Computed values

When an O atom (bonded to 4 In; 3.77 Å from the defect) (the higher in shift of 2 such) at an O vacancy with one H 4.3 Å away (charge -1; as H on metal; the missing O was bonded to 2 In and 1 Ga; the metals nearest to the vacant site are In at 1.8 Å, In at 2.0 Å, In at 2.2 Å, In at 2.3 Å and In at 3.8 Å) in amorphous indium-gallium oxide (2:1 In:Ga) is calculated with DFT-r2SCAN (remark: not checked against measurements; a learned potential made the glass; it may ionize in a larger cell; metals trap two of the electrons, and in HSE06 such forms are almost never as stable as charge +1; without the cell's charged background, about 0.2 eV higher per unit of positive charge; with the core hole its sign may differ), the initial-state contribution to the O 1s binding energy shift from the average over O atoms in the defect-free film is 0.07 eV and the initial-state ΔBE(O 1s) vs. the same atom without the defect is -0.09 eV. When an O atom (bonded to 3 In and 1 Zn; 3.17 Å from the defect) at an O vacancy (charge 0; the missing O was bonded to 3 In and 1 Zn; nearest metals In at 1.6 Å, Zn at 1.8 Å, In at 2.0 Å, In at 2.9 Å and In at 3.7 Å) in amorphous indium-zinc oxide (2:1 In:Zn) is calculated with DFT-r2SCAN (remark: not checked against measurements; a learned potential made the glass; includes a lasting rearrangement of the glass; with the core hole its sign may differ), the initial-state contribution to the O 1s binding energy shift from the average over O atoms in the defect-free film is 0.27 eV and the initial-state ΔBE(O 1s) vs. the same atom without the defect is 0.32 eV. When an O atom (neighbours Ga at 1.84 Å (which has 4 O), Zn at 1.91 Å (4 O), Ga at 1.94 Å (5 O)) in amorphous gallium-zinc oxide (1:2 Ga:Zn) (non-defective cell, melt-quench realization 4) is calculated with DFT-r2SCAN (remark: not checked against measurements; a learned potential made the glass), the initial-state contribution to the O 1s binding energy shift from the average over O atoms in the defect-free film is -0.26 eV. When an O atom (bonded to 1 In, 1 Ga and 1 Zn; to 1 In, 1 Ga and 2 Zn without the defect; 2.63 Å from the defect) at an O vacancy (charge +2; the missing O was bonded to 3 In and 1 Zn; nearest metals In at 2.2 Å, In at 2.4 Å, In at 2.4 Å, Zn at 2.9 Å and Ga at 3.5 Å) in amorphous phase of In-Ga-Zn-O with 2:1:1 cation stoichiometry is calculated with DFT-r2SCAN (remark: not checked against measurements; a learned potential made the glass; includes a lasting rearrangement of the glass; without the cell's charged background, about 0.2 eV higher per unit of positive charge; with the core hole its sign may differ), the initial-state contribution to the O 1s binding energy shift from the average over O atoms in the defect-free film is -0.04 eV and the initial-state ΔBE(O 1s) vs. the same atom without the defect is -0.07 eV. When an O atom (bonded to 3 Ga; 3.62 Å from the defect) at interstitial H (charge +1; as a hydroxyl; nearest metals Ga at 2.3 Å, Zn at 2.4 Å, Zn at 2.8 Å, Ga at 3.0 Å and Ga at 3.3 Å) in amorphous gallium-zinc oxide (5:1 Ga:Zn) is calculated with DFT-r2SCAN (remark: not checked against measurements; a learned potential made the glass; without the cell's charged background, about 0.2 eV higher per unit of positive charge; with the core hole its sign may differ), the initial-state contribution to the O 1s binding energy shift from the average over O atoms in the defect-free film is 1.04 eV and the initial-state ΔBE(O 1s) vs. the same atom without the defect is 0.09 eV. When an O atom (bonded to 4 In; to 3 In without the defect; 3.41 Å from the defect) at an O vacancy with one H 4.2 Å away (charge -1; as H on metal; the missing O was bonded to 2 In and 2 Ga; the metals nearest to the vacant site are In at 1.6 Å, Zn at 1.8 Å, Ga at 1.9 Å, Ga at 3.1 Å and Ga at 3.6 Å) in amorphous In-Ga-Zn oxide (In:Ga:Zn = 2:3:1) is calculated with DFT-r2SCAN (remark: not checked against measurements; a learned potential made the glass; it may ionize in a larger cell; metals trap two of the electrons, and in HSE06 such forms are almost never as stable as charge +1; without the cell's charged background, about 0.2 eV higher per unit of positive charge; with the core hole its sign may differ), the initial-state contribution to the O 1s binding energy shift from the average over O atoms in the defect-free film is -0.31 eV and the initial-state ΔBE(O 1s) vs. the same atom without the defect is 0.14 eV. We ran DFT-r2SCAN on an O atom (bonded to 1 In and 3 Zn; 2.88 Å from the defect) at an O vacancy (charge 0; the missing O was bonded to 2 In and 2 Zn; nearest metals Zn at 1.8 Å, In at 2.2 Å, In at 2.2 Å, Zn at 2.4 Å and Zn at 3.1 Å) in amorphous indium-zinc oxide (1:3 In:Zn) (remark: not checked against measurements; a learned potential made the glass; it may ionize in a larger cell; with the core hole its sign may differ) and found that its initial-state contribution to the O 1s binding energy shift from the average over O atoms in the defect-free film is 0.61 eV and its initial-state ΔBE(O 1s) vs. the same atom without the defect is 0.10 eV. We ran DFT-r2SCAN on an O atom (bonded to 1 In, 1 Ga and 1 Zn; to 1 In, 1 Ga and 2 Zn without the defect; 2.44 Å from the defect) at an O vacancy holding one H (charge +1; as H on metal; the missing O was bonded to 1 In and 2 Zn; nearest metals Zn at 1.9 Å, Zn at 1.9 Å, In at 2.8 Å, Ga at 3.2 Å and Ga at 3.4 Å) in amorphous phase of In-Ga-Zn-O with 1:1:2 cation stoichiometry (remark: not checked against measurements; a learned potential made the glass; without the cell's charged background, about 0.2 eV higher per unit of positive charge; with the core hole its sign may differ) and found that its initial-state contribution to the O 1s binding energy shift from the average over O atoms in the defect-free film is -0.21 eV and its initial-state ΔBE(O 1s) vs. the same atom without the defect is 0.27 eV. When an O atom (bonded to 3 Ga; 3.41 Å from the defect) at interstitial H (charge -1; as H on metal; nearest metals Zn at 1.6 Å, Zn at 1.7 Å, Zn at 2.8 Å, Ga at 3.0 Å and Zn at 3.1 Å) in amorphous gallium-zinc oxide (2:1 Ga:Zn) is calculated with DFT-r2SCAN (remark: not checked against measurements; a learned potential made the glass; usually not the lowest form at this charge; without the cell's charged background, about 0.2 eV higher per unit of positive charge; with the core hole its sign may differ), the initial-state contribution to the O 1s binding energy shift from the average over O atoms in the defect-free film is 0.68 eV and the initial-state ΔBE(O 1s) vs. the same atom without the defect is 0.01 eV. We ran DFT-r2SCAN on an O atom (bonded to 1 In and 2 Ga; 3.68 Å from the defect) at an O vacancy holding one H (charge +1; as H on metal; the missing O was bonded to 1 In and 2 Ga; nearest metals Ga at 1.8 Å, Ga at 2.2 Å, In at 3.3 Å, In at 3.4 Å and Ga at 3.5 Å) in amorphous phase of In-Ga-Zn-O with 1:2:1 cation stoichiometry (remark: not checked against measurements; a learned potential made the glass; without the cell's charged background, about 0.2 eV higher per unit of positive charge; with the core hole its sign may differ) and found that its initial-state contribution to the O 1s binding energy shift from the average over O atoms in the defect-free film is 0.25 eV and its initial-state ΔBE(O 1s) vs. the same atom without the defect is -0.22 eV. When an O atom (bonded to 1 Ga and 2 Zn; 3.49 Å from the defect) at an O vacancy (charge +2; the missing O was bonded to 2 Ga and 1 Zn; nearest metals Ga at 3.0 Å, Zn at 3.0 Å, Ga at 3.0 Å, Ga at 3.0 Å and Ga at 3.7 Å) in amorphous gallium-zinc oxide (1:1 Ga:Zn) is calculated with DFT-r2SCAN (remark: not checked against measurements; a learned potential made the glass; includes a lasting rearrangement of the glass; without the cell's charged background, about 0.2 eV higher per unit of positive charge; with the core hole its sign may differ), the initial-state contribution to the O 1s binding energy shift from the average over O atoms in the defect-free film is -0.47 eV and the initial-state ΔBE(O 1s) vs. the same atom without the defect is 0.14 eV. We ran DFT-r2SCAN on an O atom (bonded to 3 Ga; 3.06 Å from the defect) (the lower in shift of 2 such) at an O vacancy (charge 0; the missing O was bonded to 1 In and 2 Ga; nearest metals In at 1.8 Å, Ga at 1.8 Å, Ga at 3.0 Å, Ga at 3.1 Å and Ga at 3.5 Å) in amorphous indium-gallium oxide (1:5 In:Ga) (remark: not checked against measurements; a learned potential made the glass; with the core hole its sign may differ) and found that its initial-state contribution to the O 1s binding energy shift from the average over O atoms in the defect-free film is 0.15 eV and its initial-state ΔBE(O 1s) vs. the same atom without the defect is -0.04 eV. We ran DFT-r2SCAN on an O atom (bonded to 4 In; 2.78 Å from the defect) at an O vacancy holding one H (charge +1; as H on metal; the missing O was bonded to 3 In and 1 Zn; nearest metals In at 2.1 Å, In at 2.2 Å, In at 2.6 Å, Zn at 3.3 Å and In at 3.4 Å) in amorphous indium-zinc oxide (5:1 In:Zn) (remark: not checked against measurements; a learned potential made the glass; without the cell's charged background, about 0.2 eV higher per unit of positive charge; with the core hole its sign may differ) and found that its initial-state contribution to the O 1s binding energy shift from the average over O atoms in the defect-free film is 0.07 eV and its initial-state ΔBE(O 1s) vs. the same atom without the defect is 0.12 eV. We ran DFT-r2SCAN on an O atom (bonded to 4 Zn; 3.57 Å from the defect) at an O vacancy (charge +2; the missing O was bonded to 1 In and 2 Zn; nearest metals In at 2.1 Å, Zn at 2.3 Å, Zn at 2.4 Å, Zn at 3.1 Å and Zn at 3.1 Å) in amorphous indium-zinc oxide (1:5 In:Zn) (remark: not checked against measurements; a learned potential made the glass; without the cell's charged background, about 0.2 eV higher per unit of positive charge; with the core hole its sign may differ) and found that its initial-state contribution to the O 1s binding energy shift from the average over O atoms in the defect-free film is 0.25 eV and its initial-state ΔBE(O 1s) vs. the same atom without the defect is -0.01 eV. When an O atom (bonded to 3 In and 1 Zn; 3.85 Å from the defect) at interstitial H (charge -1; as H on metal; nearest metals Zn at 1.6 Å, In at 2.0 Å, In at 2.7 Å, Zn at 2.7 Å and Zn at 2.8 Å) in amorphous indium-zinc oxide (1:1 In:Zn) is calculated with DFT-r2SCAN (remark: not checked against measurements; a learned potential made the glass; usually not the lowest form at this charge; includes a lasting rearrangement of the glass; without the cell's charged background, about 0.2 eV higher per unit of positive charge; with the core hole its sign may differ), the initial-state contribution to the O 1s binding energy shift from the average over O atoms in the defect-free film is -0.65 eV and the initial-state ΔBE(O 1s) vs. the same atom without the defect is -0.26 eV. We ran DFT-r2SCAN on an O atom (bonded to 3 In and 1 Zn; 2.51 Å from the defect) at an O vacancy (charge +2; the missing O was bonded to 3 In; nearest metals In at 2.1 Å, In at 2.3 Å, In at 2.4 Å, In at 3.0 Å and In at 3.2 Å) in amorphous In-Ga-Zn oxide (In:Ga:Zn = 5:1:6) (remark: not checked against measurements; a learned potential made the glass; without the cell's charged background, about 0.2 eV higher per unit of positive charge; with the core hole its sign may differ) and found that its initial-state contribution to the O 1s binding energy shift from the average over O atoms in the defect-free film is 0.15 eV and its initial-state ΔBE(O 1s) vs. the same atom without the defect is 0.22 eV.